Within r²SCAN ΔSCF, an In atom (neighbours O at 2.10, 2.20, 2.23, 2.24 and 2.41 Å; H at 1.80 Å; nearest metal Zn at 3.09 Å; 1.8 Å from the defect) at an O vacancy holding one H (charge -1; as H on metal; the missing O was bonded to 3 In and 1 Ga; nearest metals Ga at 1.5 Å, Zn at 1.9 Å, Ga at 2.2 Å, Zn at 3.2 Å and Ga at 3.3 Å) in amorphous InGaZnO4 (remark: not checked against measurements; a learned potential made the glass; metals trap two of the electrons, and in HSE06 such forms are almost never as stable as charge +1; without the cell's charged background, about 0.2 eV higher per unit of positive charge) is found to have an In 3d core-level binding energy shift relative to the In average in the defect-free film of -0.29 eV. The reaction Ge2H6 → Ge2H5* + H* (with the H going to the surface's O, opening one of the surface's Si-O bonds) on dried non-crystalline SiO2 featuring exposed, strained Si sites and free OH groups at an areal density of 1.4 nm⁻² (1.45 nm² cell) was studied in rev-vdW-DF2//r²SCAN+rVV10 (remark: not checked against measurements; one patch of a glass that a learned potential made; the slab has a lower form), where its reaction energy to the adsorbed products, relative to the separated reactants equals -1.22 eV. Within PBEsol + Landauer transport, cobalt at the Σ7 twist grain boundary on the (0001) plane of hcp ruthenium (substituting for Ru, 0.75 solute atoms per nm²) (remark: the same calculation in r2SCAN missed its lab check on pure metals' clean boundaries; what a magnetic solute adds depends strongly on the functional; may not be converged) is found to have a spin-up RA product of 1.24 fΩ m² and an AR_↓ of 1.24 fΩ m². Within HSE06 ΔSCF on r²SCAN+rVV10 geometries, a Hf atom (in C12H30HfN3; bonded to 3 N, and to Si of the surface) of the adsorbed product of the step Si-H* + Hf(NEt2)4 → Si-Hf(NEt2)3* + HNEt2 on Si(100)-(2×1), with one H on each dimer atom (coverage 0.85 per nm²) (remark: its lab check passed, but had no case like this; its calibration, in a metal, may not carry over; the product may have lower forms; less sure for a transition metal in a compound) is found to have an EB(Hf 4f7/2) (adsorbate-free surface E_vac = 0, calibrated to one experimental line) of 20.04 eV. Within rev-vdW-DF2//r²SCAN+rVV10, the reaction Hf(CH3)2* + F* + CH4(g) → Hf(CH3)3* + HF(g) at a top Hf atom (originally bonded to 5 F and 1 O) on amorphous HfO2 with 6.7 F/nm² (1.19 nm² cell) (remark: not checked against measurements; a state may be metastable; one patch of a glass that a learned potential made; the surface is metastable, as it has a lower form) is found to have a reaction energy of the ligand's uptake of 2.65 eV.